compound  space group  functional  result
Na₅PS₄Cl₂  Amm2  r2SCAN  conduction-band effective mass 1.50 m0
ordered Sc₃In₀.₅Ga₀.₅  P4/mmm  r2SCAN  density of states at the Fermi energy 0.63 per eV per atom